DFT results

| Crystal | Symmetry | Case | Method | Remark | Result |
|---|---|---|---|---|---|
| TiC | Fm-3m, no. 225 | Sb solute, element-rich limits at μi = μi(pure element) or where a vacancy formation energy reaches zero, other compounds neglected | PBEsol on r²SCAN geometries | the same calculation in r2SCAN missed its lab check; this route is in doubt | Ti-rich equilibrium activation enthalpy of diffusion via V_Ti, with its most stable site as the zero of energy 8.32 eV; activation energy for Ti-vacancy-mediated diffusion at equilibrium under C-rich conditions, referenced to the most stable site 7.51 eV |
| TiSi2 | Cmcm, no. 63 | Pt solute, element-rich limits at μi = μi(pure element) or where a vacancy formation energy reaches zero, other compounds neglected | optB86b-vdW on r²SCAN geometries | the same calculation in r2SCAN missed its lab check | Ti-rich equilibrium activation enthalpy of diffusion via V_Ti, with its most stable site as the zero of energy 10.66 eV; activation energy for Si-vacancy-mediated diffusion at equilibrium under Ti-rich conditions, referenced to the most stable site 1.44 eV; activation energy for Ti-vacancy-mediated diffusion at equilibrium under Si-rich conditions, referenced to the most stable site 6.42 eV; Si-rich equilibrium activation enthalpy of diffusion via V_Si, with its most stable site as the zero of energy 2.29 eV |